HSE06 hybrid DFT predicts that a (100)-oriented BaLi2As2 surface (space group I4/mmm, #139) (13.5 Å film) has a surface energy σ of 0.85 J/m2. PET-MAD-S 1.6 (machine-learned potential) gives a (11-20)-oriented ZnRh4Zr2Sc surface (space group R-3m, #166) (9.0 Å film) a surface energy σ of 1.77 J/m2.